r2SCAN run on cobalt at the Σ9 (114)[1-10] symmetric tilt grain boundary in fcc copper, Cu substitutional site, 0.6 Å off the boundary plane, 1 solute/1.08 nm² (remark: this method missed its lab check) finished: E_seg relative to a substitutional site in bulk Cu (negative if bound) = 0.07 eV